First-principles data

trigonal Al3Pd2 in P-3m1, trigonal, freestanding 0.52 nm thick membrane with (0001) surface orientation, made, 5 atomic layers, both faces Al-terminated and cut 1.02 Å above the next Pd layer, 300 K, current along [1-100] | r2SCAN (remark: not checked against measurements) | Sharvin conductance per width GSh/W at a Fermi-level offset of -0.2 eV: 5.51 G₀/nm | Sharvin conductance per width GSh/W at a Fermi-level offset of -0.1 eV: 5.22 G₀/nm | Sharvin conductance per width GSh/W at a Fermi-level offset of +0.1 eV: 4.03 G₀/nm | Sharvin conductance per width GSh/W at a Fermi-level offset of +0.2 eV: 3.47 G₀/nm
Cu3Al in Pmmn, free-standing 0.63 nm thick (100) film, with the a axis shorter than b, 3 atomic layers, 300 K, current along [001] | RPBE on rescaled r²SCAN geometries (remark: not checked against measurements) | ballistic conductance divided by width (Gb/W): 7.89 G₀/nm | ballistic conductance per unit cross-sectional area: 0.951 ×10¹⁵ S/m² | area-normalized ballistic conductance relative to bulk: 1.02 | σ/σ_bulk (same constant τ): 0.990
tetragonal Al2Cu in I4/mcm, tetragonal, freestanding 0.8 nm thick membrane with (100) surface orientation, made, 8 atomic layers, both faces Al-terminated and cut 1.09 Å above the next Al layer, with 3.5 O atoms/nm² adsorbed in an ordered layer on the top face, 300 K, current along [001] | PBEsol on rescaled r²SCAN geometries (remark: not checked against measurements; partly reconstructed from the ideal cut) | Sharvin conductance per width GSh/W at a Fermi-level offset of -0.2 eV: 5.68 G₀/nm | Sharvin conductance per width GSh/W at a Fermi-level offset of -0.1 eV: 4.70 G₀/nm | Sharvin conductance per width GSh/W at a Fermi-level offset of +0.1 eV: 5.12 G₀/nm | Sharvin conductance per width GSh/W at a Fermi-level offset of +0.2 eV: 4.94 G₀/nm
TaSi2 in P6222, free-standing 2.4 nm thick (0001) film, 11 atomic layers, 300 K, current along [10-10] | PBEsol on rescaled r²SCAN geometries (remark: not checked against measurements) | ballistic conductance divided by width (Gb/W): 12.3 G₀/nm | ballistic conductance per unit cross-sectional area: 0.397 ×10¹⁵ S/m² | area-normalized ballistic conductance relative to bulk: 1.10 | σ/σ_bulk (same constant τ): 0.770
cubic Al2Au in Fm-3m, cubic, freestanding 1.7 nm thick membrane with (100) surface orientation, made, 11 atomic layers, both faces Al-terminated, 300 K, current along [001] | PBEsol + non-self-consistent spin-orbit coupling on rescaled r²SCAN geometries (remark: not checked against measurements) | Sharvin conductance per width GSh/W at a Fermi-level offset of -0.2 eV: 14.4 G₀/nm | Sharvin conductance per width GSh/W at a Fermi-level offset of -0.1 eV: 15.0 G₀/nm | Sharvin conductance per width GSh/W at a Fermi-level offset of +0.1 eV: 14.1 G₀/nm | Sharvin conductance per width GSh/W at a Fermi-level offset of +0.2 eV: 13.8 G₀/nm
trigonal Al3Pt2 in P-3m1, trigonal, freestanding 0.85 nm thick membrane with (01-12) surface orientation, made, 12 atomic layers, 300 K, current along [2-1-10] | r2SCAN (remark: not checked against measurements) | Sharvin conductance per width GSh/W at a Fermi-level offset of -0.2 eV: 5.51 G₀/nm | Sharvin conductance per width GSh/W at a Fermi-level offset of -0.1 eV: 5.71 G₀/nm | Sharvin conductance per width GSh/W at a Fermi-level offset of +0.1 eV: 5.41 G₀/nm | Sharvin conductance per width GSh/W at a Fermi-level offset of +0.2 eV: 4.68 G₀/nm
tetragonal MoSi2 in I4/mmm, tetragonal, freestanding 1.19 nm thick membrane with (101) surface orientation, made, 12 atomic layers, both faces Si-terminated and cut 0.99 Å above the next Mo layer, with 7.4 N atoms/nm² adsorbed in an ordered layer on the top face, 300 K, current along [010] | PBEsol on rescaled r²SCAN geometries (remark: not checked against measurements; partly reconstructed from the ideal cut) | ballistic conductance divided by width (Gb/W): 5.46 G₀/nm | ballistic conductance per unit cross-sectional area: 0.357 ×10¹⁵ S/m² | area-normalized ballistic conductance relative to bulk: 3.04 | σ/σ_bulk (same constant τ): 1.44 | ballistic conductance normalized to the clean-film value in the same crystallographic direction: 0.720
Os2Al3 in I4/mmm, free-standing 1.32 nm thick (110) film, 6 atomic layers, 300 K, current along [1-10] | PBEsol on rescaled r²SCAN geometries (remark: not checked against measurements) | ballistic conductance divided by width (Gb/W): 9.42 G₀/nm | ballistic conductance per unit cross-sectional area: 0.554 ×10¹⁵ S/m² | area-normalized ballistic conductance relative to bulk: 0.957 | σ/σ_bulk (same constant τ): 0.547
Ru2Si in Pnma, free-standing 0.4 nm thick (010) film, 2 atomic layers, 300 K, current along [100] | PBEsol on rescaled r²SCAN geometries (remark: not checked against measurements; very sensitive to the Fermi level) | ballistic conductance divided by width (Gb/W): 2.55 G₀/nm | ballistic conductance per unit cross-sectional area: 0.496 ×10¹⁵ S/m² | area-normalized ballistic conductance relative to bulk: 0.963 | σ/σ_bulk (same constant τ): 0.984
tetragonal Al3Ru2 in I4/mmm, tetragonal, freestanding 0.44 nm thick membrane with (110) surface orientation, made, 2 atomic layers, 300 K, current along [1-10] | r2SCAN (remark: not checked against measurements; magnetic here, unlike the bulk, perhaps spuriously; functionals differ widely on its moments) | Sharvin conductance per width GSh/W at a Fermi-level offset of -0.2 eV: 5.19 G₀/nm | Sharvin conductance per width GSh/W at a Fermi-level offset of -0.1 eV: 4.83 G₀/nm | Sharvin conductance per width GSh/W at a Fermi-level offset of +0.1 eV: 4.75 G₀/nm | Sharvin conductance per width GSh/W at a Fermi-level offset of +0.2 eV: 4.71 G₀/nm
trigonal Al3Ni2 in P-3m1, trigonal, freestanding 2.84 nm thick membrane with (10-10) surface orientation, made, 25 atomic layers, both faces Al-terminated, 300 K, current along [1-210] | r2SCAN (remark: not checked against measurements) | Sharvin conductance per width GSh/W at a Fermi-level offset of -0.2 eV: 19.9 G₀/nm | Sharvin conductance per width GSh/W at a Fermi-level offset of -0.1 eV: 18.7 G₀/nm | Sharvin conductance per width GSh/W at a Fermi-level offset of +0.1 eV: 19.2 G₀/nm | Sharvin conductance per width GSh/W at a Fermi-level offset of +0.2 eV: 19.7 G₀/nm
cubic HfN in Fm-3m, cubic, freestanding 2.93 nm thick membrane with (100) surface orientation, made, 13 atomic layers, 300 K, current along [001] | RPBE on rescaled r²SCAN geometries (remark: not checked against measurements) | Sharvin conductance per width GSh/W at a Fermi-level offset of -0.2 eV: 33.3 G₀/nm | Sharvin conductance per width GSh/W at a Fermi-level offset of -0.1 eV: 33.9 G₀/nm | Sharvin conductance per width GSh/W at a Fermi-level offset of +0.1 eV: 35.2 G₀/nm | Sharvin conductance per width GSh/W at a Fermi-level offset of +0.2 eV: 36.4 G₀/nm
cubic ZrN in Fm-3m, cubic, freestanding 2.29 nm thick membrane with (100) surface orientation, made, 10 atomic layers, 300 K, current along [001] | RPBE on rescaled r²SCAN geometries (remark: not checked against measurements) | Sharvin conductance per width GSh/W at a Fermi-level offset of -0.2 eV: 26.7 G₀/nm | Sharvin conductance per width GSh/W at a Fermi-level offset of -0.1 eV: 27.2 G₀/nm | Sharvin conductance per width GSh/W at a Fermi-level offset of +0.1 eV: 29.0 G₀/nm | Sharvin conductance per width GSh/W at a Fermi-level offset of +0.2 eV: 29.1 G₀/nm
tetragonal ZrAl3 in I4/mmm, tetragonal, freestanding 0.42 nm thick membrane with (110) surface orientation, made, D023 structure, 3 atomic layers, both faces Al-terminated, 300 K, current along [1-10] | PBEsol + non-self-consistent spin-orbit coupling on rescaled r²SCAN geometries (remark: not checked against measurements; partly reconstructed from the ideal cut; very sensitive to the Fermi level) | Sharvin conductance per width GSh/W at a Fermi-level offset of -0.2 eV: 4.03 G₀/nm | Sharvin conductance per width GSh/W at a Fermi-level offset of -0.1 eV: 3.46 G₀/nm | Sharvin conductance per width GSh/W at a Fermi-level offset of +0.1 eV: 2.62 G₀/nm | Sharvin conductance per width GSh/W at a Fermi-level offset of +0.2 eV: 2.81 G₀/nm
Cu in Fm-3m, free-standing 1.14 nm thick (110) film, 9 atomic layers, with 5.5 F atoms/nm² adsorbed in an ordered layer on the top face, 300 K, current along [001] | PBEsol on rescaled r²SCAN geometries (remark: not checked against measurements) | Sharvin conductance per width GSh/W at a Fermi-level offset of -0.2 eV: 10.3 G₀/nm | Sharvin conductance per width GSh/W at a Fermi-level offset of -0.1 eV: 10.9 G₀/nm | Sharvin conductance per width GSh/W at a Fermi-level offset of +0.1 eV: 11.4 G₀/nm | Sharvin conductance per width GSh/W at a Fermi-level offset of +0.2 eV: 11.5 G₀/nm
cubic Nb in Im-3m, cubic, freestanding 0.7 nm thick membrane with (110) surface orientation, made, 3 atomic layers, with 6.4 O atoms/nm² adsorbed in an ordered layer on the top face, 300 K, current along [1-1-1] | PBEsol on rescaled r²SCAN geometries (remark: not checked against measurements) | Sharvin conductance per width GSh/W at a Fermi-level offset of -0.2 eV: 8.24 G₀/nm | Sharvin conductance per width GSh/W at a Fermi-level offset of -0.1 eV: 8.78 G₀/nm | Sharvin conductance per width GSh/W at a Fermi-level offset of +0.1 eV: 8.48 G₀/nm | Sharvin conductance per width GSh/W at a Fermi-level offset of +0.2 eV: 8.24 G₀/nm